a-InGaZnO4 (low density, 4.75 g/cc), In atom (bonded to 6 O at 2.07 to 2.62 Å), no defects, quench #5 by LAK on r²SCAN geometries (remark: such values missed their lab check, which had only other elements; a learned potential made the glass) → quadrupole coupling C_Q of ¹¹⁵In 355 MHz